First-principles data

compound  case  method  largest spin moment on one atom [μB]
MnPS3  sheet, on the lattice of MnPSe3  DFT (LDA)  4.631